First-principles data

## triclinic ordered ZrSe₀.₇₅S₁.₂₅ (space group P1)
hybrid DFT (HSE06) results
remark: doubtful: it includes the strain energy of another functional's geometry
enthalpy of mixing ΔH_mix from the P21/c end members ZrS₂ and ZrSe₂: 16.76 meV atom⁻¹